DFT results

compound, symmetry, functional, reflectance (450 nm) [%], reflectance (550 nm) [%], reflectance (633 nm) [%], reflectance (650 nm) [%]
Sr2AlSn2, "Ibam, #72", r2SCAN, 49, 39, 36, 37
CsCl-type CaPd, -, r2SCAN, 47, 67, 75, 76
Ru2IrGa4, I4/mmm, r2SCAN, 58, 63, 57, 56
SrLaPt2, "P21/m, #11", r2SCAN, 49, 45, 43, 42
SrAg2InSe4, "I-42m, #121", r²SCAN+rVV10, 30, 28, 25, 24
Au2Sb, "C2/m, #12", r2SCAN, 68, 66, 67, 67
Ca4ZrTa3N8, "R-3m, #166", r2SCAN, 25, 16, 14, 13
Ti2IrPd, "Fm-3m, #225", r2SCAN, 42, 38, 40, 42